Calculated properties

monoclinic Ag3 Ce2 Na1 S6 in C2/m by hybrid DFT (HSE06) => theoretical E$_{gap}$ 1.42 eV
monoclinic Ca2 N4 Sc1 Ta1 in P2/m by hybrid DFT (HSE06) => theoretical E$_{gap}$ 0.83 eV
orthorhombic Ga1 Mn5 in Cmmm by DFT (r2SCAN) => theoretical E$_{gap}$ 0.00 eV
monoclinic Bi2 O7 Y2 in Cm by hybrid DFT (HSE06) => theoretical E$_{gap}$ 2.76 eV
Cu4S2Cl5 in P-1 by hybrid DFT (HSE06) => theoretical E$_{gap}$ 0.00 eV
monoclinic Br2 I4 Rb2 Te1 in C2/m by r2SCAN+rVV10 => theoretical E$_{gap}$ 1.70 eV
K4U3Si4O17 in C2/m by hybrid DFT (HSE06) => theoretical E$_{gap}$ 2.60 eV
PbMgMn2Cl8 in P2/m by hybrid DFT (HSE06) => theoretical E$_{gap}$ 4.70 eV
cubic Am1 Cl6 Cs2 Li1 in Fm$\bar{3}$m by hybrid DFT (HSE06) => theoretical E$_{gap}$ 2.95 eV
orthorhombic Dy1 K1 Mo2 O8 in Pbcn by hybrid DFT (HSE06) (remark: 4f levels left out) => theoretical E$_{gap}$ 5.01 eV
Li2Sb(CO3)(PO4) in P21/m by hybrid DFT (HSE06) => theoretical E$_{gap}$ 5.51 eV
LaY3Ti4O12 in Pm by hybrid DFT (HSE06) => theoretical E$_{gap}$ 2.07 eV
monoclinic KHo(SO$_4$)$_2$·H$_2$O in P2$_1$/c by DFT (r2SCAN) (remark: 4f levels left out) => theoretical E$_{gap}$ 6.48 eV
monoclinic N1 O5 Sc5 in C2/m by hybrid DFT (HSE06) => theoretical E$_{gap}$ 0.00 eV
monoclinic N6 Ta3 Zr1 in P2$_1$/m by DFT (r2SCAN) => theoretical E$_{gap}$ 0.00 eV
orthorhombic Cr1 Li1 N2 in Pna2$_1$ by hybrid DFT (HSE06) => theoretical E$_{gap}$ 0.32 eV